Task: estimate the DFT (r2SCAN) result for PuIn [P4/mmm].
Answer: hyperbolic spectral bandwidth Δ(ħω) 0.00 eV and average interband ε₂ between 800 and 2500 nm 51

Task: estimate the r2SCAN+rVV10 result for HgPd$_{2}$Rb$_{2}$ [No. 166].
Answer: hyperbolic spectral bandwidth Δ(ħω) 0.10 eV and average interband ε₂ between 800 and 2500 nm 8.7

Task: estimate the DFT (r2SCAN) result for CaAl3 [Pmmn].
Answer: hyperbolic spectral bandwidth Δ(ħω) 0.00 eV and average interband ε₂ between 800 and 2500 nm 37

Q: What does DFT (r2SCAN) give for LaCu2 [I41/amd]?
A: The hyperbolic spectral bandwidth Δ(ħω) is 0.00 eV and the average interband ε₂ between 800 and 2500 nm is 43.

Q: What does DFT (r2SCAN) give for Ba$_{2}$Ge$_{3}$Pd$_{4}$Sb [No. 115]?
A: The hyperbolic spectral bandwidth Δ(ħω) is 0.00 eV and the average interband ε₂ between 800 and 2500 nm is 34.

Q: What does DFT (r2SCAN) give for AlTaY [No. 129]?
A: The hyperbolic spectral bandwidth Δ(ħω) is 0.00 eV and the average interband ε₂ between 800 and 2500 nm is 33.

Task: estimate the DFT (r2SCAN) result for C$_{4}$La$_{3}$Ru [No. 12].
Answer: hyperbolic spectral bandwidth Δ(ħω) 0.00 eV and average interband ε₂ between 800 and 2500 nm 32

Q: What does DFT (r2SCAN) give for CaGa$_{2}$Rh$_{2}$ [No. 139]?
A: The hyperbolic spectral bandwidth Δ(ħω) is 0.00 eV and the average interband ε₂ between 800 and 2500 nm is 39.

Task: estimate the DFT (r2SCAN) result for Ge$_{2}$PSc$_{6}$Te$_{3}$ [No. 12].
Answer: hyperbolic spectral bandwidth Δ(ħω) 0.00 eV and average interband ε₂ between 800 and 2500 nm 7.1

Q: What does DFT (r2SCAN) give for Sc5ZrIr6 [Immm]?
A: The hyperbolic spectral bandwidth Δ(ħω) is 0.00 eV and the average interband ε₂ between 800 and 2500 nm is 35.

Q: What does DFT (r2SCAN) give for AsB$_{2}$Ca$_{3}$Pd$_{9}$ [No. 164]?
A: The hyperbolic spectral bandwidth Δ(ħω) is 0.00 eV and the average interband ε₂ between 800 and 2500 nm is 42.

Q: What does DFT (r2SCAN) give for AgMg$_{8}$Rh$_{2}$ [No. 12]?
A: The hyperbolic spectral bandwidth Δ(ħω) is 0.00 eV and the average interband ε₂ between 800 and 2500 nm is 38.